Simulation summary

Crystal	Space group	Case	Theory	Remark	Effective mass of electrons [m₀]	measured
Li2Cu2TiS4	Cm	2 + 2 superlattice	PBE	-	1.40	-
Sn2S3Te	C2	-	GLLB-SC	-	0.39	-
Sn4SSeTe2	Pm, no. 6	-	GLLB-SC	-	0.25	-
Al2AsP	P3m1, no. 156	2:2 superlattice	PBE	-	0.37	-
ZnCdC2O6	R32	2 + 2 superlattice	PBEsol	-	0.71	-
PbZnO2	P4mm, no. 99	-	rev-vdW-DF2	doubtful	0.77	-
MoTeSe	P63mc, no. 186	-	rev-vdW-DF2	-	0.53	-
LiCuTa2O6	R32, no. 155	1:1 superlattice	PBE	-	0.63	-
CsRbSnCl6	F-43m, no. 216	1:1 superlattice	LDA	-	0.48	-
Al3Ga3P2As2Sb2	Pc, no. 7	2:2 superlattice	PBE	doubtful	0.16	-
Sn2Ge2SSe2Te	Pm, no. 6	2:2 superlattice	rev-vdW-DF2	-	0.45	-
Sc2TaNbO8	P-1, no. 2	2:2 superlattice	PBE	doubtful	2.14	-
β-Mg3As2	-	-	PBEsol	doubtful	0.32	-
CsAgO	Cmcm	-	r2SCAN	doubtful	0.98	-
Al2Ga2P2AsSb	P-4	2 + 2 superlattice	PBEsol	-	0.15	-
YScIn2Al2N6	P3m1, no. 156	2:2 superlattice	PBEsol	doubtful: the cell may not be fully relaxed	0.63	-
ZrCl4	P2/c	-	GLLB-SC	-	2.84	-
PbMgSe2	P63mc, no. 186	-	RPBE	-	0.84	-
AlGaP2	P-4m2	3 + 3 superlattice	PBE+D3	-	0.35	-
cubic perovskite BaTiO3	-	-	PBE	-	0.60	BaTiO3 (P4mm): electron mass = 6.5 m_e
Ge4SSe3	Pm	-	rev-vdW-DF2	-	0.24	-
orthorhombic SiS2	Ibam	-	r2SCAN	-	0.88	-
Al3Ga3P4As2	Cm, no. 8	1:1 superlattice	MS2	-	0.29	-
cubic LaAlO3	Pm-3m	-	PBE	-	0.58	-
WMoS2Te2	P3m1, no. 156	-	PBE+rVV10L	-	0.55	-
ZrSnSe2S2	P3m1, no. 156	2:2 superlattice	r2SCAN	-	0.52	-
Cs2Cd2Br3Cl3	R-3m	1 + 1 superlattice	r2SCAN	-	0.22	-
InGa2AlP4	Pm, no. 6	-	PBEsol	-	0.14	-
H2Cd2O2BrCl	P3m1, no. 156	2:2 superlattice	PBEsol	-	0.27	-
Ga3SbPAs	Pm	2 + 2 superlattice	PBEsol+D3(BJ)	-	0.05	-
AlGaPAs	Pmm2	1 + 1 superlattice	PBEsol	-	0.31	-
Zr2SiGeO8	I-4, no. 82	-	PBEsol	-	1.59	-